DFT results

According to PBE, orthorhombic Ru₂ScKO₆ in Amm2 has a mean density of states in a window of roughly ±0.2 eV centred on EF of 0.633 states/eV per atom, a spin polarization P close to the Fermi level of 17.66 % and a maximum site-projected spin moment of 0.557 μB.